DFT results

Boltzmann equation in r²SCAN run on tetragonal HgZn3Te4 (space group I-42m, No. 121), temperature: 300 finished: r2SCAN direction-averaged lattice thermal conductivity κ_L at 300 K = 2.8 W/(m·K), r2SCAN BTE phonon thermal conductivity κ_ph in the direction of poorest heat conduction at 300 K = 2.61 W/(m·K), ratio of largest to smallest principal lattice thermal conductivity at 300 K from the phonon Boltzmann equation at the r²SCAN level = 1.13, mean fractional phonon linewidth at T = 300 K from r²SCAN Boltzmann transport calculations = 1.70 %, fractional contribution of intermode tunnelling to κ_ph at T = 300 K from the phonon Boltzmann equation in r2SCAN = 3.03 %
Boltzmann equation in r²SCAN run on tetragonal Cu2CdSiS4 (space group I-42m, No. 121), temperature: 300 finished: r2SCAN direction-averaged lattice thermal conductivity κ_L at 300 K = 4.31 W/(m·K), r2SCAN BTE phonon thermal conductivity κ_ph in the direction of poorest heat conduction at 300 K = 3.45 W/(m·K), ratio of largest to smallest principal lattice thermal conductivity at 300 K from the phonon Boltzmann equation at the r²SCAN level = 1.37, r2SCAN average phonon linewidth-to-frequency ratio at 300 K = 3.4 %, fractional contribution of intermode tunnelling to κ_ph at T = 300 K from the phonon Boltzmann equation in r2SCAN = 3.18 %
Boltzmann equation in r²SCAN run on orthorhombic Al2GeSe (space group Pna21, No. 33), temperature: 300 finished: r2SCAN direction-averaged lattice thermal conductivity κ_L at 300 K = 18.87 W/(m·K), r2SCAN BTE phonon thermal conductivity κ_ph in the direction of poorest heat conduction at 300 K = 17.93 W/(m·K), ratio of largest to smallest principal lattice thermal conductivity at 300 K from the phonon Boltzmann equation at the r²SCAN level = 1.10, r2SCAN average phonon linewidth-to-frequency ratio at 300 K = 0.7 %, fractional contribution of intermode tunnelling to κ_ph at T = 300 K from the phonon Boltzmann equation in r2SCAN = 0.96 %
Boltzmann equation in r²SCAN run on hexagonal HfMoN2 (space group P-6m2, No. 187), temperature: 300 (remark: without scattering by electrons; metallic, and in good metals electrons carry most of the heat; the lattice part leaves out scattering by electrons, so may be too high) finished: r2SCAN direction-averaged lattice thermal conductivity κ_L at 300 K = 68.01 W/(m·K), r2SCAN BTE phonon thermal conductivity κ_ph in the direction of poorest heat conduction at 300 K = 33.12 W/(m·K), ratio of largest to smallest principal lattice thermal conductivity at 300 K from the phonon Boltzmann equation at the r²SCAN level = 2.58